{"formula": "Ba3Ti2SnO9", "sg": "P4/mmm", "case": "+2.4% biaxial strain in the (100) plane", "xc": "PBE", "electron effective mass m* [m_e]": 0.48}
{"formula": "PbZrO2Se", "sg": "P4mm", "case": "+1% biaxial strain in the (100) plane", "xc": "PBE", "remark": "doubtful", "electron effective mass m* [m_e]": 0.53}
{"formula": "cubic BaTiO3", "case": "at 4 GPa", "xc": "LDA", "electron effective mass m* [m_e]": 0.53, "experiment": "BaTiO3 (P4mm): electron mass 6.5 m_e (n-type)"}
{"formula": "KLi6BiO6", "sg": "R-3m", "case": "+1.5% uniaxial strain along [1-100], other dimensions held", "xc": "PBEsol", "electron effective mass m* [m_e]": 0.48}
{"formula": "CsPbBrCl2 perovskite", "sg": "P4/mmm", "xc": "PBEsol", "electron effective mass m* [m_e]": 0.20}
{"formula": "Cd2BeS2Se", "sg": "Imm2", "xc": "PBEsol", "electron effective mass m* [m_e]": 0.16}
{"formula": "In4SeS3", "sg": "P-3m1", "case": "-1% biaxial strain in the (0001) plane", "xc": "r²SCAN+D3(BJ)", "electron effective mass m* [m_e]": 0.17}
{"formula": "B4PN3", "sg": "P-43m", "xc": "PBE", "electron effective mass m* [m_e]": 0.35}
{"formula": "Sr3Si2As4", "sg": "C2/c", "xc": "r2SCAN", "electron effective mass m* [m_e]": 0.42}
{"formula": "MgGa2S2Se2", "sg": "C2", "case": "+2.25% biaxial strain in the (001) plane", "xc": "PBEsol", "electron effective mass m* [m_e]": 0.21}
{"formula": "SnSc2Te4", "sg": "R-3m", "xc": "rev-vdW-DF2", "electron effective mass m* [m_e]": 1.00}
{"formula": "Sr2HfZrO6", "sg": "Amm2", "xc": "PBE", "electron effective mass m* [m_e]": 0.59}